Simulation summary

compound  space group  functional  result
bismuth monosulfide (BiS)  No. 8  r2SCAN+rVV10  elastic constant (C46) -0.7 GPa
C18H14FN3O2S2  P-1  r2SCAN+rVV10  energy above hull 284 meV/atom; cohesive energy 5.07 eV/atom; density 1.60 g/cm³
K2HgZnBr6  R3  HSE06  calculated band gap 3.2 eV
Tl2ZrI5Cl  I4mm  r2SCAN+rVV10  electrons per atom (filled shells, Cl 3p) 5.4; band centre from the valence band top (filled shells, Cl 3p) -3.16 eV